Calculations on tetragonal FeIr₅Rh₂ (I4/mmm) with r²SCAN yield a D(E_F) with spin-orbit interaction of 0.90 per eV per atom and an atomisation energy per atom including spin-orbit effects of 5.95 eV atom⁻¹.
With r2SCAN+rVV10, we obtain for rhombohedral ClIrLa₂ (R3̄m) a La 5d orbital occupancy per atom of 2.0, a barycentre of the filled part of the La 5d band referenced to the Fermi energy of -2.57 eV, a La 4f orbital occupancy per atom of 0.2, a barycentre of the filled part of the La 4f band referenced to the Fermi energy of -2.62 eV, an Ir 5d orbital occupancy per atom of 8.0 and a barycentre of the filled part of the Ir 5d band referenced to the Fermi energy of -2.89 eV.
With r²SCAN, we obtain for tetragonal GaNiRhZr (I4̄m2) a CIELAB lightness L* of 80, a CIELAB red-green coordinate a* of -4, a CIELAB b* of 4 and a metric chroma C*_ab of 5.
With r²SCAN, we obtain for MgNi4Cu (F-43m) a reflectance at a wavelength of 450 nm of 57 %, a reflectance at a wavelength of 550 nm of 58 %, a reflectance at a wavelength of 633 nm of 65 % and a reflectance at a wavelength of 650 nm of 65 %.